Simulation summary

Compound  Symmetry  Case  Theory  Remark  Result
gas-phase IrCl2Br2 fragmenting into IrClBr2 and atomic chlorine  -  -  r2SCAN-D4//ωB97X-D3(BJ)  not checked against measurements; a ground state's spin is unsure  bond dissociation energy D_0 2.43 eV
gaseous AlF2Br⁻  -  doublet, anion of: bromodifluoroaluminium  ωB97X-D3(BJ)  -  q_Hirshfeld(Al) 0.15 e; net charge on each F atom from Hirshfeld population analysis -0.38 e; q_Hirshfeld(Br) -0.39 e; Hirshfeld spin population ρ_spin(Al) 0.81; Hirshfeld spin population on each F atom 0.05; Hirshfeld spin population ρ_spin(Br) 0.10
Cu (111), bare  -  HfCl4 adsorbed on a full inhibitor layer of pyrrole (bound by pyrrole → C4H4N* + ½ H2; 4.0 per nm²), 1.48 nm² cell  transition-state theory on r2SCAN+rVV10  not checked against measurements; the inhibitors move aside, over an unknown barrier; with estimated vibrations  Arrhenius activation energy of molecular desorption at 250 °C 1.14 eV; log10 of the pre-exponential factor for molecular desorption in s⁻¹ at 250 °C 16.8; common logarithm of k_des in s⁻¹ for the molecularly adsorbed species leaving intact at 150 °C 3.2; common logarithm of k_des in s⁻¹ for the molecularly adsorbed species leaving intact at 250 °C 5.8; common logarithm of k_des in s⁻¹ for the molecularly adsorbed species leaving intact at 350 °C 7.6
an adlayer of AlCl on Rh(111)  -  1.01 nm² cell  rev-vdW-DF2  -  WF at 9.9 per nm² 5.01 eV; q_Bader per adsorbate (average, 9.9 nm⁻²) 1.15 e
gas-phase dissociative electron attachment e⁻ + Ge(OMe)4 → Ge(OMe)3 + OCH3⁻  -  -  B2GP-PLYP-D3(BJ)//ωB97X-D3(BJ)  not checked against measurements  E_th (thermochemical, 0 K) 2.42 eV
gaseous GeCl3(OAc)  -  name: (acetato)trichlorogermane  ωB97X-D3(BJ)  -  q_Hirshfeld(Ge) 0.49 e; minimum Hirshfeld atomic charge q(Cl) -0.12 e; maximum Hirshfeld atomic charge q_max(Cl) -0.10 e; Hirshfeld charge on the acetato ligand -0.18 e
one Ga atom on free-standing graphene with a divacancy  -  at its deepest site  r2SCAN+rVV10  -  out-of-plane distance from the center plane of the sheet 0.02 Å; QTAIM charge of Ga 1.29 e; Hirshfeld atomic spin moment, Ga 0.00 μB; total magnetic moment 0 μB; shortest gallium–carbon distance 1.94 Å
m-HfO2  -  Mo interstitial, net spin 0 μB at charge 0 and 1 μB at charge -1, in a metastable form at charge 0  HISS  this method missed its lab check  (0/-1) thermodynamic transition level above the valence band edge 5.56 eV; (0/-1) thermodynamic transition level below the conduction band edge 1.02 eV
bare Cu(111) versus amorphous SiO2 with 4.1 OH per nm²  -  initial uptake of tetrakis(ethylmethylamido)hafnium after the inhibitor acetylacetone (enol) (100 Pa; a full layer wherever it stays), precursor at 10 Pa  transition-state theory on optB88-vdW//r2SCAN+rVV10 (no better than guessing on published processes)  r2SCAN+rVV10 missed its lab check on sticking probabilities; first steps on ideal surfaces, not a film's selectivity; one patch of a glass that a learned potential made; the slab has a lower form; this approach missed its lab check on selectivity; uptake on Cu(111) may be too high; uptake on SiO2 may be too high  log10[uptake rate on Cu(111) / uptake rate on SiO2] at 150 °C 0.0; log10[uptake rate on Cu(111) / uptake rate on SiO2] at 250 °C 0.0; log10[uptake rate on Cu(111) / uptake rate on SiO2] at 350 °C -0.3
free-standing (112) slab of tetragonal (P42/nmc) ZrO2 with 8 cation layers  -  indexed on a 3.6 × 3.6 × 5.2 Å cell, with 1 × (3 O replaced by 2 N) on each face per 37 Å² cell  r2SCAN+rVV10  not checked against measurements; it may have no barrier to the lower form; only metastable  distance between cation planes 7 and 8, counting from the side with the higher vacuum potential 1.518 Å
(101)-oriented alpha-cristobalite SiO2 with 4.9 surface NH2 sites per nm²  -  band of the antisymmetric N-H stretch of NH2 bonded to Si (4 modes per cell) at the reacting site after the step N-H* + HfCl4 → N-HfCl3* + HCl, 1.6 nm² cell  rev-vdW-DF2  such values missed their lab check in r2SCAN+rVV10; one of several forms of this termination; the product may have lower forms  intensity-weighted harmonic frequency ΣI_iω_i/ΣI_i 3466 cm^-1
the gas-phase dissociative electron attachment e⁻ + (SiMeCl2)2 → CH3SiCl2SiCl2⁻ + CH3  -  parent molecule: 1,1,2,2-tetrachloro-1,2-dimethyldisilane  B2GP-PLYP-D3(BJ)//ωB97X-D3(BJ)  not checked against measurements  E_th (thermochemical, 0 K) 0.95 eV
an isolated pair of neutral Mg and Lu atoms  -  lowest electronic state found, spin-unrestricted  scalar-relativistic r2SCAN  -  expectation value of the total spin-squared operator S² at r = 0.6 Å 0.75; expectation value of the total spin-squared operator S² at r = 0.7 Å 0.76; expectation value of the total spin-squared operator S² at r = 0.8 Å 0.76; expectation value of the total spin-squared operator S² at r = 0.9 Å 3.81; expectation value of the total spin-squared operator S² at r = 1 Å 3.84; expectation value of the total spin-squared operator S² at r = 1.1 Å 3.78
melt-quenched amorphous InGaZnO4 (quench rate 3 K/ps)  -  In atom (bonded to 6 O at 2.04 to 2.40 Å), defect-free, quenched sample 1  r²SCAN  such values missed their lab check, which had only other elements; a learned potential made the glass; the sign means little, as η is near 1  indium-115 quadrupolar coupling C_Q 211 MHz; EFG tensor asymmetry 0.99
amorphous In-Ga-Zn oxide (In:Ga:Zn = 5:1:6)  -  O atom (bonded to 3 In; to 2 In and 1 Zn without the defect; 2.71 Å from the defect) at interstitial H (charge -1; as H on metal; nearest metals Zn at 1.6 Å, In at 2.0 Å, Zn at 3.0 Å, Ga at 3.1 Å and Zn at 3.2 Å)  r²SCAN  not checked against measurements; a learned potential made the glass; usually not the lowest form at this charge; without the cell's charged background, about 0.2 eV higher per unit of positive charge; with the core hole its sign may differ  initial-state contribution to the O 1s binding energy shift from the average over O atoms in the defect-free film -0.72 eV; O 1s binding energy shift in the initial-state approximation, relative to the same atom without the defect -0.56 eV
MoI4(ads) on Mo5Si3(110) with Si termination  -  -  RPBE//rev-vdW-DF2  the same calculation in rev-vdW-DF2 missed its lab check on binding energies; some starts fell apart, so it may be short-lived  harmonic free energy of adsorption at 10 Pa and 200 °C -0.22 eV; harmonic free energy of adsorption at 10 Pa and 300 °C 0.08 eV; harmonic free energy of adsorption at 10 Pa and 400 °C 0.37 eV
gas-phase reaction AlBr3(NH3) → AlBr3 + NH3  -  -  CCSD(T)//PBE0-D3(BJ)  -  bond dissociation energy at 298 K (as an enthalpy) 151.0 kJ mol⁻¹
near-interface O dangling-bond defect (O bonded to two Al) with additional H in a-Al2O3/monolayer WSe2  -  1.5 Å into the amorphous Al2O3 from interface 1  r2SCAN+rVV10  one site in one model; a lower structure may be missing; not checked against measurements  binding energy (positive if bound) relative to a free H atom (Fermi level at the VBM of monolayer WSe2) 3.44 eV; binding energy (positive if bound) relative to a free H atom (Fermi level at mid-gap of monolayer WSe2) 2.73 eV; binding energy (positive if bound) relative to a free H atom (Fermi level at the CBM of monolayer WSe2) 2.03 eV
am-Ga2O3  -  H atom (nearest O at 0.988 and 2.83 Å; its O has Ga at 1.93 Å (which has 4 O), Ga at 1.94 Å (4 O)) at an O vacancy holding two H (charge +1; as one H on metal and a hydroxyl; the missing O was bonded to 3 Ga; nearest metals Ga at 1.9 Å, Ga at 1.9 Å, Ga at 2.5 Å, Ga at 3.3 Å and Ga at 3.5 Å)  r²SCAN  not checked against measurements; a learned potential made the glass; this form is never the stable one in HSE06  A_iso(¹H) -3.7 MHz; smallest-magnitude eigenvalue of the ¹H hyperfine matrix -15.8 MHz; second-strongest principal hyperfine coupling to the hydrogen-1 nucleus -20.1 MHz; principal hyperfine parameter A_ii of ¹H (largest in magnitude) 24.8 MHz
RuO4(ads) on Ru(10-11)  -  -  rev-vdW-DF2  this method missed its lab check on binding energies; some starts fell apart, so it may be short-lived  harmonic free energy of adsorption at 10 Pa and 200 °C -4.94 eV; harmonic free energy of adsorption at 10 Pa and 300 °C -4.68 eV; harmonic free energy of adsorption at 10 Pa and 400 °C -4.42 eV
bare (110)-oriented molybdenum surface  -  F atom (bonded to Hf) of intact adsorbed HfF4, coverage 0.89 per nm²  r2SCAN ΔSCF on r2SCAN+rVV10 geometries  not checked against measurements  F 1s CLS vs. Hf-bonded F in gas-phase HfF4 (WF of the adsorbate-free surface added) -3.33 eV; F 1s XPS shift due to initial-state effects, relative to Hf-bound F in HfF4 vapor, after adding the work function of the surface without adsorbate -0.91 eV; F 1s final-state shift (screening part only) vs. Hf-bonded F in HfF4(g), after adding the adsorbate-free surface work function -2.42 eV
intermetallic Mg5Tl2  Ibam  r2SCAN structure, axes c < a < b  r2SCAN + SOC  -  ballistic conductance per unit area across the (111) plane 0.422 ×10¹⁵ S/m²
the aqueous cleavage of the Ge-O bond of Ge(OH)3-OSi(OH)3 (a cluster model of SiGe's oxide) by HCl  -  3 further explicit waters, etchant at 1 mol/L, its parts already together, an alternative to the lowest path found, associative path  ωB97M-V/SMD//B3LYP-D4  this method missed its lab check  Gibbs energy of activation at 25 °C taken as the largest increase from the reactants or any preceding minimum 27.9 kJ mol⁻¹
P21/c-phase ZrO2 with 12.5% of cation sites Al, 6.25% of cation sites Si and 3.12% of O sites vacant to compensate charge  -  stress-free, one quasi-random Zr26Al4Si2O62 cell  r2SCAN+rVV10  -  β angle 99.1 degrees; volume per cation 33.95 Å3
t-ZrO2 (space group P42/nmc) co-doped with 6.25% Gd and 6.25% Sc on cation sites plus 3.12% compensating V_O per O site  -  stress-free, one quasi-random Zr28Gd2Sc2O62 cell  r2SCAN+rVV10  -  effective coordination of Gd atoms 7.9; average bond length of Gd 2.349 Å; effective coordination of Zr atoms 6.8; average bond length of Zr 2.157 Å; effective coordination of Sc atoms 6.2; average bond length of Sc 2.159 Å
H/Si(111) at a coverage of one H on every top-layer Si atom  -  etch step (*Si)GeI3 → *SiI + GeI2(g) (GeI2 leaving), 1.15 nm² cell  HSE06-D3(BJ)//r2SCAN+rVV10  its k-points omit Γ, so the gap may be too wide  calculated initial thin-slab band gap including surface states 1.84 eV; pre-reaction highest occupied energy level of the slab with respect to vacuum -5.81 eV; pre-reaction lowest unoccupied energy level of the slab with respect to vacuum -3.97 eV; calculated energy gap E_g of the thin slab with its surface states at the transition state 1.37 eV; calculated thin-slab band gap including surface states after the reaction step and removal of any gaseous product 1.85 eV; top of the slab's occupied states relative to vacuum at the end of the step, with any evolved gas removed -5.48 eV
SiHCl3 + HCOOH → SiCl3OCHO + H2 (gas-phase protonolysis)  -  -  transition-state theory with Eckart tunneling on r2SCAN-D4//ωB97X-D3(BJ)  the same calculation in ωB97M-V missed its lab check on rates  base-10 logarithm of the limiting high-pressure rate constant k_∞ in cm³ molecule⁻¹ s⁻¹ at 100 °C -25.6; base-10 logarithm of the limiting high-pressure rate constant k_∞ in cm³ molecule⁻¹ s⁻¹ at 200 °C -23.3; base-10 logarithm of the limiting high-pressure rate constant k_∞ in cm³ molecule⁻¹ s⁻¹ at 300 °C -21.7; base-10 logarithm of the limiting high-pressure rate constant k_∞ in cm³ molecule⁻¹ s⁻¹ at 400 °C -20.6
Si–O bond scission in aqueous SiF3-OSiH3, a molecular model of SiO2, by H2O with the aid of NH3  -  3 further explicit waters, etchant at 1 mol/L, associative path  ωB97M-V/C-PCM//B3LYP-D4  this method missed its lab check  Gibbs energy of activation at 25 °C taken as the largest increase from the reactants or any preceding minimum 69.2 kJ mol⁻¹; lg(k/s⁻¹) per bond from Eyring theory at 25 °C and c(etchant) = 1 mol/L 0.7
CoCp2 adsorbed on β-Si3N4(0001) with 6.0 F and 6.0 NH per nm²  -  coverage 0.67 per nm², intact  r2SCAN+rVV10  -  smallest interatomic distance between non-bonded adsorbate H and surface H atoms 2.01 Å; largest adsorption-induced change in Co-C bond length -0.052 Å; largest change in C–C bond distance upon adsorption -0.026 Å
C  Fd-3m  substitutional Cl atom, charge 0, spin 3/2, about C2v symmetry, nucleus: C with 3 C at 1.48 to 1.49 Å and 1 Cl at 2.05 Å, with the most spin, mean of 2 alike  r2SCAN on HSE06 geometries  the ground state is unsure  local spin population from Voronoi analysis 0.579 electrons
non-crystalline In–Ga–Zn oxide with [In]:[Ga]:[Zn] = 4:1:1  -  O atom (bonded to 1 In, 1 Ga and 2 Zn; 2.64 Å from the defect) at an O vacancy holding one H (charge +1; as H on metal; the missing O was bonded to 3 In and 1 Ga; nearest metals In at 2.1 Å, Ga at 2.2 Å, In at 2.3 Å, In at 2.7 Å and Zn at 3.0 Å)  HSE06 on r2SCAN geometries  such values missed their lab check; a learned potential made the glass  C_Q(¹⁷O) 2.68 MHz
amorphous In-Zn oxide (In:Zn = 1:1)  -  hydroxyl's O at interstitial H (charge +1)  LAK with a full core hole on r2SCAN geometries  such values missed their lab check; a learned potential made the glass; some sites aren't minima in HSE06; most sites include a lasting rearrangement of the glass  shift in the centre of gravity of the O K-edge absorption with respect to the same atom in the absence of the defect, mean across the 3 sites with 1 In and 2 Zn bonded neighbours 1.05 eV; shift of the centroid of the O K-edge absorption (relative to the same atom without the defect, mean over the 3 sites where it's bonded to 3 Zn) 0.94 eV